Calculated properties

crystal, symmetry, case, method, remark, result
trigonal Mo₂S₃Se, "P-3m1, no. 164", -, DFT-LDA, -, hole effective mass mh* harmonically averaged over directions 0.850 m₀
hexagonal NbMnSi (niobium manganese silicide), "P-62m, no. 189", -, GGA-PBEsol, -, net magnetization 0.21 μB per atom
Sr2ScS3F, I4mm, at 4.5 GPa, GGA-PBE, -, lattice parameter a 4.872 angstrom; c 13.53 angstrom; volumetric mass density 3.469 g/cm^3; average nearest-neighbor distance ⟨dNN⟩ 2.403 angstrom; minimum first-shell distance around F 2.176 angstrom; maximum distance from F to its first-shell neighbors 2.398 angstrom
L10 NiCu, -, -, GGA-PBE, -, volumetric mass density 8.938 g/cm^3; average nearest-neighbor distance ⟨dNN⟩ 2.508 angstrom; lattice parameter a 2.508 angstrom; c 3.609 angstrom; ⟨d⟩ from the Cu site to its 12 NNs 2.523 angstrom
monoclinic TaNbO₅ (tantalum niobium oxide), "Pm, no. 6", -1% uniaxial deformation along [100], HSE06@PBE, -, calculated band gap 3.67 eV
rhombohedral Cd₅S₃Se₂, "R3m, no. 160", (0001) plane strained biaxially by +3%, Stillinger-Weber (force field), -, strain energy per atom 17.69 meV/atom; average of the two in-plane principal stresses (tension taken as positive) 3.501 GPa
tetragonal Mn₂CuAuIn₈ intermetallic, "P422, no. 89", -2% uniaxial deformation along [110], GGA-PBE, -, volume per atom 21.2 Å³/atom
trigonal InGaN₂ (indium gallium nitride), "P3m1, no. 156", -, GFN1-xTB (tight binding), -, volume per atom 15.0 Å³/atom
monoclinic InB₂N₂Sb, "Cm, no. 8", -, GGA-PBEsol, -, volume per atom 15.9 Å³/atom
rhombohedral MoCoAl₁₀ intermetallic, "R-3, no. 148", -0.5% uniaxial deformation along [1-100], EAM (force field), doubtful: it relaxed to a cell whose proportions differ from the given one's by over 8%, volume per atom 16.3 Å³/atom
WMoTe₄ (tungsten molybdenum telluride), -, "2D sheet, uniaxial strain of -0.75% in the sheet plane, transverse to the shortest primitive vector", GLLB-SC, -, calculated band gap 1.69 eV
monoclinic CrTaTe₄ (chromium tantalum telluride), "P2/m, no. 10", +1% uniaxial deformation along [010], rev-vdW-DF2, -, net magnetization 0.42 μB per atom